crystal & method & remark & result \\
\hline
one Sn atom on free-standing monolayer 1H-WSe2 with a vacancy of one W and all its six Se neighbours & RPBE on r²SCAN+rVV10 geometries & the same calculation in r2SCAN+rVV10 missed its lab check; the empty opening is metastable & −ΔE$_{ads}$ at the most stable site, relative to the free atom 6.08 eV; most favorable site energy, adatom on the perfect sheet as reference -5.62 eV \\
Fe adatom on a free-standing 1H-MoSe$_2$ monolayer with two neighbouring V_Se2 column vacancies, top and bottom Se missing in each & rev-vdW-DF2 on r²SCAN+rVV10 geometries & the same calculation in r2SCAN+rVV10 missed its lab check & −ΔE$_{ads}$ at the most stable site, relative to the free atom 4.46 eV; energy of the transition state for crossing the sheet, with the free atom as zero -3.95 eV; most favorable site energy, adatom on the perfect sheet as reference -2.60 eV; transition-state energy of through-layer migration, adatom on the pristine layer as reference -2.10 eV \\